DFT results

## orthorhombic MnFeNi₂B₄ (Pmm2)
DFT (r2SCAN) results
energy change from FM to the most stable non-FM ordering: 10 meV per magnetic atom